Computed values

Q: What does HSE06 give for O8Ta3Ti (space group P2/m, no. 10)?
A: The computed E_gap is 0.0 eV.